Calculated properties

Crystal; Symmetry; Case; Method; Remark; Result; measured
wurtzite InSb; P63mc; -; GGA-PBEsol; -; "lowest zone-center optical phonon frequency (negative if imaginary) 28.52 cm-1; average lattice thermal conductivity at room temperature 10.38 W m-1 K-1; phonon thermal conductivity κph in the plane normal to c at room temperature 10.07 W m-1 K-1; κph ∥ c at room temperature 11.01 W m-1 K-1; isotopically pure lattice thermal conductivity κ_pure at room temperature, averaged over x, y and z 10.43 W m-1 K-1"; "InSb (sphalerite, F-43m): thermal conductivity 16 W/(m K) (300 K); InSb (zincblende, F-43m): thermal conductivity 18 W/(m K) (298 K)"
InGaBP₃; P3m1, trigonal; (0001) in-plane biaxial strain of -0.5%; r²SCAN; -; volume per atom 19 Å^3/atom; -
MoNiAl₂; Fm3̄m, cubic; -; BEEF-vdW; -; "mean density of states in a window of roughly ±0.2 eV centred on EF 0.886 states/eV per atom; mean magnitude of the group velocity on the Fermi surface 3.863 10⁵ m/s; directionally averaged bare plasma frequency 5.495 eV; (ρλ)_avg over directions 7.207 10⁻¹⁶ Ω m²"; -
ordered In₀.₅Ga₀.₅S; Ima2, orthorhombic; -; LDA; -; effective mass of electrons 0.22 m₀; -
dicopper sulfide; P4₃2₁2, tetragonal; -; r2SCAN50; -; calculated direct band gap 4.410 eV; Cu2S (γ): smallest direct gap 1.7 eV (film, 300 K, transmission and reflection)
AsCl₂Br; P1, triclinic; -; rVV10; doubtful: it relaxed to a cell whose proportions differ from the given one's by over 8%; heat of formation -0.8 eV/atom; -
Sc₂IrAg; P4/mmm, tetragonal; -; HISS+SOC; -; volume per atom 18 Å^3/atom; -
MgYScHfO6; R3; -1.2% biaxial strain in the (0001) plane; HSE06; -; calculated band-gap energy 6.4 eV; -
strontium pyrotantalate; Cmcm, orthorhombic; -; GW (G0W0@PBEsol); -; calculated band-gap energy 4.7 eV; band gap 4.5 eV
ordered HgSe₀.₂₅Te₀.₇₅; Pmm2, orthorhombic; -; Stillinger-Weber (force field); without LO-TO splitting; ω_max(Γ) 203 cm-1; -
Ta5W; P-3m1; -; HSE06; without LO-TO splitting; ω_max(Γ) 177 cm-1; -
Fr₂AsOCl₄F; I4mm, tetragonal; uniaxial [001] strain of -1.6%; GGA-PBEsol; -; calculated band-gap energy 1.8 eV; -